| Compound | Space group | Case | Theory | Remark | Result |
|---|---|---|---|---|---|
| tetragonal Cl3 Li2 Tl1 | No. 115 | - | WC | - | Voigt–Reuss–Hill shear modulus 9.12 GPa; isotropic Young's modulus in the Voigt–Reuss–Hill (VRH) scheme 24.50 GPa; elastic modulus C11 42.81 GPa; elastic modulus C12 14.23 GPa; elastic modulus C13 20.68 GPa; elastic modulus C33 37.33 GPa |
| monoclinic ordered Sn₀.₈Ge₀.₂S₀.₈Se₁.₂ | No. 8 | 2D form, layer count 2 | HSE06+D3(BJ) | - | calculated band-gap energy 1.3 eV |
| tetragonal In5 Sc4 Ti1(110) surface | No. 123 | 8.8 Å thick | DFT-PBEsol | - | surface energy per unit area 1.2 J/m² |
| Co2Al5 | P63/mmc | Cu substituting for Al (next to 6 Al and 6 Co), 1 in 20 | DFT (LDA) | - | density of states within about 0.4 eV of the Fermi energy 0.388 states/eV per atom |
| 6H-BaFeO3 | P63/mmc | Ta substituting for Fe (site 2 of 2), 1 in 6 | DFT-r2SCAN | - | density of states within about 0.4 eV of the Fermi energy 0.217 states/eV per atom; spin polarisation near the Fermi level -84.32 %; total spin magnetic moment of the cell 17 μB; largest atomic spin magnetic moment 3.904 μB |
| Cs2SnZn2Te4 | P-1 | neutral Sn interstitial, 27-atom cell, from the pure elements | WC | doubtful: it includes the strain energy of another functional's geometry | ΔE_f 1.7 eV |
| orthorhombic Al2 Au1 Ti3(010) surface | No. 65 | 17.6 Å thick | SevenNet-l3i5 (machine-learned potential) | - | surface energy per unit area 1.4 J/m² |
| orthorhombic Fe1 Ge1 Mn1(010) surface | No. 59 | 5.7 Å thick | HSE12s | - | work function Φ 4.4 eV |